formula & symmetry & case & method & remark & calculated E_g [eV] \\
\hline
ordered Ge0.25Si0.75 & Pmn21, orthorhombic & -1.5% biaxial strain in the (001) plane & LDA & doubtful: the k-points may have missed a band edge, or a crossing of bands & 0.40 \\
RbPbI2Br & Pmmm, orthorhombic & at 2 GPa & HSE06 & - & 2.06 \\